DFT results

At the r2SCAN level, orthorhombic Li2 Na1 O2 Rb1 (space group Pmn2_1, No. 31) shows a hole eff. mass (directional harmonic avg.) of 2.171 m_e.